According to HSE06 + one-dimensional multiphonon theory, P replacing O (P_O) in IGZO (P2/m) (with its cations ordered, on the O site with 2 Ga + 2 Zn neighbours at a mean 2.03 Å, net spin 1 μB at charge +2 and 0 μB at charge +1) (remark: one charge is never the lowest (negative U); other routes probably dominate; such values missed their lab check badly, and real capture can be far faster) has a direct multiphonon capture cross-section at 300 K (electron capture at charge +2) of 1.4e-16 cm², a direct multiphonon capture cross-section at 150 K (electron capture at charge +2) of 8.4e-17 cm², a direct multiphonon capture cross-section at 450 K (electron capture at charge +2) of 2.1e-16 cm², a direct multiphonon capture coefficient at 300 K (electron capture at charge +2) of 3.4e-09 cm³/s and an activation energy of the capture cross-section near 300 K (electron capture at charge +2) of 0.03 eV.